Simulation summary

formula & symmetry & system & method & remark & result & experimental value \\
\hline
Mg3TeO6 & R-3 & - & DD-r2SCANH with spin-orbit coupling & - & bandgap difference (lowest direct − fundamental, DD-r2SCANH) 0.22 eV & - \\
Ba$_3$Gd$_2$O$_7$ & I4/mmm & - & r²SCAN & the magnetic order is undecided & magnetic moment per atom 1.00 Bohr magnetons per atom & - \\
Pd$_5$InP (111) & P4/mmm & - & r²SCAN & - & electron work function 4.75 eV & - \\
Mn$_2$InW$_3$Se$_8$ & Cm & - & r²SCAN & - & calculated band gap 0.16 eV & - \\
Cd4ZnTe5 & R3m & - & HSE06 & - & calculated minimum direct band gap 1.53 eV & Cd0.8Zn0.2Te (alloy, F-43m): optical gap = 1.57 eV (300 K, transmission cut-on energy, optical transmission) \\
SrZn$_2$O$_3$ & Immm & - & r²SCAN & - & r2SCAN phonon thermal conductivity in the a direction at 300 K from Boltzmann transport theory 4.52 W/mK; κ$_L$ along b at 300 K (r2SCAN, phonon BTE) 4.95 W/mK; lattice thermal conductivity along the c axis at 300 K (BTE, r2SCAN) 4.09 W/mK; κ-weighted median phonon MFP (r2SCAN, BTE, 300 K) 15.3 nm; direction-averaged phonon thermal conductivity of the isotopically pure crystal at 300 K from the Boltzmann transport equation with r2SCAN 4.55 W/mK; Γ$_{4ph}$/Γ$_{total}$ of heat-carrying phonons at 300 K (r2SCAN, BTE) 11.0 % & - \\
ZrZn & Pm-3m & (310) surface & r²SCAN & - & electron work function 3.80 eV & - \\
Tm$_2$MgGe$_2$ (310) & P4/mbm & - & r²SCAN & - & surface energy 1.33 J/m2 & - \\
LiPtGe & Pnma & - & r2SCAN, from the optical spectrum & - & ħω_p (Drude) 5.01 eV & - \\
AgPS$_3$ & C2/m & - & r2SCAN+rVV10 & - & magnetic moment per atom 0.00 Bohr magnetons per atom & - \\
AlGeTe$_3$ & R-3 & temperature: 300 & r2SCAN+rVV10 & - & lattice thermal conductivity along the c axis at 300 K (BTE, r2SCAN) 1.14 W/mK & - \\
SnS2 & I-42d & - & r²SCAN & - & formation energy -0.41 eV/atom & SnS2 (hexagonal, P-3m1): formation enthalpy = -153.6 kJ/mol (298.15 K) \\
Sr$_2$Rh$_{12}$Bi$_7$ & P-6 & - & r²SCAN & - & magnetic moment per atom 0.00 Bohr magnetons per atom & - \\
ScMo$_2$O$_6$ (20-1) & P2$_1$/c & - & r²SCAN & - & electron work function 4.96 eV & - \\
K2Pd3Se4 & Fddd & - & HSE06 & - & calculated band gap 1.46 eV & - \\
Er3GaS6 & Cmc21 & - & r²SCAN & without LO-TO splitting & highest optical phonon frequency at Γ 378 cm-1 & - \\